When the La_Hf-F_O associate in o-HfO₂ (Pca2₁) (charge -1, spin 1/2, on the O site with 3 Hf at a mean 2.10 Å, about C1 symmetry, nucleus: Hf with 6 O at 2.07 to 2.40 Å and 1 F at 2.15 Å, with the most spin) is calculated with HSE06 hybrid DFT (remark: this charge is never the stable one; the electron may be partly the host's own), the spin-up minus spin-down electron count in the atom's Voronoi cell is 0.279 electrons, the s contribution to the site's PAW-sphere spin magnetisation is 0.002 electrons, the Np↑ − Np↓ in the atom's PAW sphere is 0.004 electrons and the d-projected spin magnetization within the atom's PAW sphere is 0.233 electrons.
We ran HSE06 hybrid DFT on Cr_Si in 3C-SiC (F4̄3m) (3C polytype, charge 0, spin 1, about Td symmetry, nucleus: Si with 4 C at 1.89 Å, 5.34 Å from the atom with the most spin, mean of 12 alike) and found that its spin-up minus spin-down electron count in the atom's Voronoi cell is 0.000 electrons.
We ran r2SCAN on HSE06 geometries on the Liᵢ-Au_Si associate in diamond cubic Si (charge 0, spin 1, about C3v symmetry, nucleus: Au with 4 Si at 2.36 to 2.45 Å and 1 Li at 2.48 Å, part of the defect and with the most spin) (remark: the ground state is unsure) and found that its spin-up minus spin-down electron count in the atom's Voronoi cell is 0.330 electrons.
We ran DD-PBE0 on HSE06 geometries on the Si_Hf-N_O associate in HfZrO₄ (Pc) (polar orthorhombic phase, Hf and Zr in alternate (001) planes, charge +2, spin 1/2, on the O site with 2 Hf and 2 Zr at a mean 2.19 Å, about C1 symmetry, nucleus: Si with 3 O at 1.64 to 1.66 Å and 1 N at 1.81 Å, part of the defect, 1.81 Å from the atom with the most spin) and found that its spin-up minus spin-down electron count in the atom's Voronoi cell is -0.001 electrons.
When C on O's site next to N on O's site in monoclinic ZrO2 (P21/c) (charge +2, spin 1/2, on the O site with 3 Zr at a mean 2.09 Å and the O site with 3 Zr at a mean 2.09 Å, about C1 symmetry, nucleus: Zr with 5 O at 2.06 to 2.18 Å, 1 N at 2.28 Å and 1 C at 2.29 Å, 2.29 Å from the atom with the most spin) is calculated with PBEsol on HSE06 geometries, the spin-up minus spin-down electron count in the atom's Voronoi cell is 0.171 electrons.
We ran HSE06 hybrid DFT on the S_O-As_Si associate in alpha-quartz SiO₂ (charge 0, spin 1/2, about C1 symmetry, nucleus: Si with 4 O at 1.61 to 1.62 Å, 3.96 Å from the atom with the most spin) and found that its spin-up minus spin-down electron count in the atom's Voronoi cell is 0.003 electrons, its s contribution to the site's PAW-sphere spin magnetisation is 0.001 electrons and its Np↑ − Np↓ in the atom's PAW sphere is 0.002 electrons.
When Mo_Ti in tetragonal SrTiO₃ (I4/mcm) (charge +1, spin 1/2, about C1 symmetry, nucleus: Ti with 6 O at 1.89 to 2.02 Å, 3.92 Å from the atom with the most spin) is calculated with r2SCAN on HSE06 geometries (remark: some of the distortion may be the host's own), the spin-up minus spin-down electron count in the atom's Voronoi cell is 0.043 electrons.
When the Hᵢ-F_O associate in theta-Al₂O₃ (charge +1, spin 1/2, on the O site with 3 Al at a mean 1.83 Å, about C1 symmetry, nucleus: F with 3 Al at 1.86 to 2.13 Å, part of the defect, 2.19 Å from the atom with the most spin) is calculated with HSE06 hybrid DFT (remark: this charge is never the stable one), the spin-up minus spin-down electron count in the atom's Voronoi cell is 0.029 electrons, the s contribution to the site's PAW-sphere spin magnetisation is 0.004 electrons and the Np↑ − Np↓ in the atom's PAW sphere is 0.018 electrons.
When the Hf_La-Hf_La associate in hexagonal La₂O₃ (P3̄m1) (charge -1, spin 1/2, about C1 symmetry, nucleus: La with 7 O at 2.29 to 2.66 Å, 6.62 Å from the atom with the most spin) is calculated with DD-PBE0 on HSE06 geometries (remark: this charge is never the stable one; the cell is far too small for this state), the spin-up minus spin-down electron count in the atom's Voronoi cell is 0.004 electrons.